DFT results

tetragonal Nb6PtAl (No. 115) / PET-OMat-S (machine-learned potential) / E_form -0.31 eV atom⁻¹